{"compound": "CuBiOTe", "space_group": "P4/nmm", "system": "+1.5% uniaxial strain along [100]", "method": "PBEsol", "remark": "without LO-TO splitting", "highest zone-center phonon frequency [cm-1]": 373}
{"compound": "Ta2MoNi", "space_group": "P4/mmm", "method": "PET-OMat-S (machine-learned potential)", "remark": "without LO-TO splitting", "highest zone-center phonon frequency [cm-1]": 242}
{"compound": "N₂OTi₂", "space_group": "I4/mmm, no. 139", "method": "PET-OMAD-S (machine-learned potential)", "remark": "without LO-TO splitting", "highest zone-center phonon frequency [cm-1]": 756}
{"compound": "AlPSe₃", "space_group": "C2/m, no. 12", "method": "rVV10", "remark": "without LO-TO splitting", "highest zone-center phonon frequency [cm-1]": 384}